Calculated properties

Q: What does HSE06 hybrid DFT give for TlCsF2 in R-3m?
A: The calculated minimum direct band gap is 5.07 eV and the D_calc is 6.18 g/cc.

Q: What does HSE06 hybrid DFT give for potassium hexafluorotantalate in P63/mmc?
A: The calculated minimum direct band gap is 8.72 eV.

Task: estimate the r2SCAN meta-GGA result for ordered In0.75Al0.25N in P21.
Answer: calculated minimum direct band gap 0.87 eV

Q: What does HSE06 hybrid DFT give for Na2Ba2OTe2 in Pccm?
A: The calculated minimum direct band gap is 2.50 eV.

Task: estimate the HSE06 hybrid DFT result for CaAs2O6 in P-31m.
Answer: calculated minimum direct band gap 6.09 eV

Task: estimate the HSE06 hybrid DFT result for Al2BaTe4 in I422.
Answer: calculated minimum direct band gap 2.46 eV

Q: What does HSE06 hybrid DFT give for Cu2Na3Te3 in C2/m?
A: The calculated minimum direct band gap is 1.51 eV.

Task: estimate the HSE06 hybrid DFT result for ScSeBr in P3m1.
Answer: calculated minimum direct band gap 3.62 eV

Task: estimate the r2SCAN meta-GGA result for VIBr in Pna21.
Answer: calculated minimum direct band gap 1.70 eV

Task: estimate the HSE06 hybrid DFT result for Ac2SeS2 in Pnma.
Answer: calculated minimum direct band gap 1.87 eV

Task: estimate the HSE06 hybrid DFT result for dilithium molybdate in Fd-3m.
Answer: calculated minimum direct band gap 5.49 eV

Q: What does r2SCAN+rVV10 give for LiRbSb2O6 in P-31m?
A: The calculated minimum direct band gap is 4.11 eV.

Q: What does HSE06 hybrid DFT give for IrTe6I3 in R-3c?
A: The calculated minimum direct band gap is 1.31 eV.

Q: What does HSE06 hybrid DFT give for Hf2TeBr6 in C2/m?
A: The calculated minimum direct band gap is 2.31 eV.

Task: estimate the HSE06 hybrid DFT result for CaAlCH in P3m1.
Answer: calculated minimum direct band gap 2.42 eV and D_calc 2.60 g/cc

Q: What does r2SCAN meta-GGA give for AlPtHfLi in F-43m?
A: The calculated minimum direct band gap is 2.19 eV.